{"formula": "bare Mo(110) versus amorphous Si3N4 with 4.3 NH2 and 4.3 NH per nm²", "case": "initial uptake of MoCl5 after the inhibitor CF3COOH (100 Pa; a layer with a one-molecule gap in each cell wherever it stays), precursor at 10 Pa", "xc": "transition-state theory on rev-vdW-DF2//r2SCAN+rVV10 (no better than guessing on published processes)", "remark": "this method missed its lab check on sticking probabilities; first steps on ideal surfaces, not a film's selectivity; one patch of a glass that a learned potential made; the limits are for a further step that takes 1 s or no time; the slab has a lower form; this approach missed its lab check on selectivity; uptake on Mo(110) is rough; uptake on Si3N4 is rough", "lower bound on log10 of the ratio of uptake rates, Mo(110) to Si3N4, at 250 °C": 4.8, "lower bound on log10 of the ratio of uptake rates, Mo(110) to Si3N4, at 400 °C": 0.8, "upper limit of log10 of the uptake rate on Mo(110) over that on Si3N4 at 250 °C": 8.6, "upper limit of log10 of the uptake rate on Mo(110) over that on Si3N4 at 400 °C": 7.8}